DFT results

Within r2SCAN ΔSCF on r2SCAN+rVV10 geometries, a surface Zn atom (bonded to 5 O; 1.1 Å below the adsorbate-free surface's top heavy atom; one of 2 alike) beside intact adsorbed SiMe3(NMe2) on hydroxylated wurtzite ZnO(0001), with 5.6 bridging OH per nm² (coverage 0.92 per nm²) (remark: its lab check passed, but had no case like this; the slab has an unscreened polarization field; the slab's own field lowers the top's lines by roughly 0.2 eV against the substrate's; its calibration, in a metal, may not carry over; a bond of the surface opens) is found to have a binding energy Eb of the zinc 2p3/2 level with respect to the vacuum level of the surface without adsorbates (calibrated to one measured line) of 1024.26 eV.